Calculated properties

According to PBEsol, alpha-cesium fluorosulfite (-1% biaxial strain in the (001) plane) (remark: doubtful) has a conduction-band effective mass of 3.49 m₀.
At the LDA level, beta-GaSe (space group P63/mmc) (remark: doubtful) shows a conduction-band effective mass of 0.10 m₀. Experimentally, it has an electron mass of 0.5 m_e (hexagonal, in the basal plane).
At the TPSS level, O3-NaCoO2 (space group R-3m) (remark: doubtful) shows a conduction-band effective mass of 1.10 m₀.
At the PBEsol level, Sc3In2AlN6 (space group P3m1) shows a conduction-band effective mass of 0.38 m₀.
At the r²SCAN+rVV10 level, trigonal GaB₃N₂P₂ (space group P3m1, #156) (on the lattice of AlB3N2P2) shows a conduction-band effective mass of 0.33 m₀.
According to r2SCAN, GaAlP2 (space group P3m1) (+1% uniaxial strain along [0001], other dimensions held) has a conduction-band effective mass of 0.29 m₀.
According to r2SCAN, rhombohedral CdRb₂SeSO₆ (space group R3̄m, #166) has a conduction-band effective mass of 0.69 m₀.
According to r²SCAN+rVV10, h-BN (space group P63/mmc) has a conduction-band effective mass of 0.54 m₀.
At the PBE+D3(BJ) level, orthorhombic NaPF₄ (space group Cmcm, #63) shows a conduction-band effective mass of 1.48 m₀.
According to r2SCAN, tetragonal Re₂AuNaO₈ (space group I4̄, #82) (at 3 GPa) has a conduction-band effective mass of 0.86 m₀.
According to PBEsol, γ-lithium beryllium silicate has a conduction-band effective mass of 0.56 m₀.
At the LAK level, rhombohedral Al₃In₂As₅ (space group R3m, #160) (+3% biaxial strain in the (0001) plane, other dimensions held) shows a conduction-band effective mass of 0.07 m₀.
At the PBEsol level, Cd2Zn8S8TeSe (space group Pm) (+1.5% uniaxial strain along [100]) shows a conduction-band effective mass of 0.14 m₀.
According to rev-vdW-DF2, hexagonal InB₅N₆ (space group P6̄2m, #189) has a conduction-band effective mass of 0.98 m₀.
At the PBEsol level, monoclinic Ta₃LaO₉ (space group C2/m, #12) (+2% uniaxial strain along [010]) (remark: doubtful) shows a conduction-band effective mass of 0.46 m₀.
At the r2SCAN level, rhombohedral Zn₅S₄Se (space group R3m, #160) shows a conduction-band effective mass of 0.18 m₀.